Computed values

r2SCAN meta-GGA run on ZrPtSSe3, yttrium-on-zirconium substitution in a sheet, substitution level 1/6 finished: ΔE_sub = 0.35 eV
PET-OMat-S (machine-learned potential) run on epsilon-GaSe, gold-on-selenium substitution (site 2 of 2), substitution level 1/16 (remark: doubtful: it includes the strain energy of another functional's geometry) finished: ΔE_sub = 2.08 eV
GGA-PBEsol run on Y2MnSe4 (I41/amd), Fe substituting for Mn, 1 in 4 finished: ΔE_sub = 1.06 eV
GGA-PBEsol run on ZnTe (F-43m, no. 216), niobium-on-zinc substitution, substitution level 1/16 finished: ΔE_sub = 3.00 eV
HSE06 hybrid DFT run on Ba5Pt2In (Fmmm, no. 69), germanium-on-indium substitution, substitution level 1/4 finished: ΔE_sub = -0.20 eV
GGA-PBEsol run on KNaS (Pnma, no. 62), selenium-on-sulfur substitution, substitution level 1/8 finished: ΔE_sub = 0.07 eV
r2SCAN+D4 run on Te2O3F2 (P-1, no. 2), selenium-on-oxygen substitution (site 3 of 3), substitution level 1/12 finished: ΔE_sub = 3.12 eV
GGA-PBEsol run on Ti3PtSi4 (Pm, no. 6), tantalum-on-titanium substitution (site 3 of 3), substitution level 1/12 finished: ΔE_sub = 0.73 eV
rVV10 run on cinnabar-type HgSe (P3_221, no. 154), lead-on-mercury substitution, substitution level 1/12 finished: ΔE_sub = -0.46 eV
GGA-PBEsol run on SbS2, selenium-on-sulfur substitution (next to 1 Sb) in a sheet, substitution level 1/20 finished: ΔE_sub = 0.14 eV
PET-OMat-S (machine-learned potential) run on W3B2 (P4/mbm, no. 127), carbon-on-boron substitution, substitution level 1/12 finished: ΔE_sub = 2.13 eV
MS-B86bl run on Ru2B3 (P6_3/mmc, no. 194), gold-on-ruthenium substitution, substitution level 1/16 (remark: doubtful: it includes the strain energy of another functional's geometry) finished: ΔE_sub = 3.84 eV
GGA-PBEsol run on Ta2Si (I4/mcm, no. 140), tungsten-on-silicon substitution, substitution level 1/8 finished: ΔE_sub = 3.29 eV
r2SCAN meta-GGA run on rhombohedral BaBiO3, arsenic-on-oxygen substitution, substitution level 1/18 (remark: doubtful: the cells may differ in a second way, such as a distortion that only some of them made, so their differences needn't come from the stated change) finished: ΔE_sub = 1.88 eV
HSE06 hybrid DFT run on Ni3Sn (I4/mmm, no. 139), bismuth-on-tin substitution, substitution level 1/8 finished: ΔE_sub = 1.14 eV
HSE06 hybrid DFT run on Mg3Au4Sn (Im-3m, no. 229), antimony-on-tin substitution, substitution level 1/4 finished: ΔE_sub = 0.41 eV
PET-OMat-S (machine-learned potential) run on PdAuSn (I4mm, no. 107), copper-on-gold substitution, substitution level 1/9 finished: ΔE_sub = 0.18 eV
GGA-PBEsol run on Sc2InN3 (Pmmm, no. 47), zinc-on-indium substitution, substitution level 1/4 finished: ΔE_sub = 0.88 eV
r2SCAN+rVV10+SOC run on In2GaAs2Sb (I-4m2), Pb substituting for In, 1 in 10 (remark: doubtful: it includes the strain energy of another functional's geometry) finished: ΔE_sub = 1.39 eV
SCAN run on HfOsP (P31m, no. 157), arsenic-on-phosphorus substitution (next to 6 Hf and 3 Os), substitution level 1/9 (remark: doubtful: it includes the strain energy of another functional's geometry) finished: ΔE_sub = 0.91 eV
GGA-PBEsol run on Y3CuGeS7 (P6_3, no. 173), chlorine-on-sulfur substitution (site 2 of 3), substitution level 1/28 finished: ΔE_sub = 0.59 eV
HSE06 hybrid DFT run on Ti5Sn3 (P6_3/mcm, no. 193), scandium-on-titanium substitution (15-fold site), substitution level 1/20 finished: ΔE_sub = -0.68 eV
PET-OMat-S (machine-learned potential) run on hexagonal WSi2 (P6222), Li substituting for W, 1 in 9 finished: ΔE_sub = 1.45 eV
r2SCAN+D3(BJ)-ATM run on Ta2CS2, Nb substituting for Ta in a sheet, 1 in 14 finished: ΔE_sub = 0.05 eV
GAM run on Pd8Au3 (C2/m), Ag substituting for Au (next to 12 Pd), 1 in 9 (remark: doubtful: it includes the strain energy of another functional's geometry) finished: ΔE_sub = 0.09 eV
SevenNet-l3i5 (machine-learned potential) run on Si6C (R3m, no. 160), aluminum-on-carbon substitution (site 1 of 2), substitution level 1/8 finished: ΔE_sub = -0.80 eV
r2SCAN+rVV10 run on PtAuAgZn (P4mm, no. 99), iron-on-platinum substitution, substitution level 1/8 finished: ΔE_sub = 1.15 eV
DFT-LDA run on Ti3Ir2Sn3 (P-62m), Hf substituting for Ti, 1 in 9 (remark: doubtful: it includes the strain energy of another functional's geometry) finished: ΔE_sub = -0.04 eV
GGA-PBEsol run on Sc3Al2N5 (R-3m, no. 166), oxygen-on-nitrogen substitution (site 3 of 3), substitution level 1/20 finished: ΔE_sub = -2.78 eV
r2SCAN+D3(BJ)-ATM run on α-P3N5 (C2/c, no. 15), oxygen-on-nitrogen substitution (site 2 of 3), substitution level 1/20 finished: ΔE_sub = -0.02 eV
r2SCAN meta-GGA run on SrCu2O3 (Cmmm), Ru substituting for Cu, 1 in 12 (remark: doubtful: two programs disagree under PBEsol) finished: ΔE_sub = 0.05 eV
r2SCAN+D3(BJ) run on In2Ga3Sb5 (F222, no. 22), mercury-on-gallium substitution (site 2 of 2), substitution level 1/9 finished: ΔE_sub = 0.96 eV